{"compound": "chalcopyrite NaPN2", "space_group": "I-42d", "method": "r2SCAN+rVV10", "crystallographic density D_x [g/cm³]": 3.19, "signed distance to the hull of all other phases (positive above) [meV/atom]": -227, "E_coh [eV/atom]": 4.42}
{"compound": "La36W5TeO72", "space_group": "P-1", "method": "r²SCAN", "crystallographic density D_x [g/cm³]": 6.53, "signed distance to the hull of all other phases (positive above) [meV/atom]": 0, "E_coh [eV/atom]": 6.87}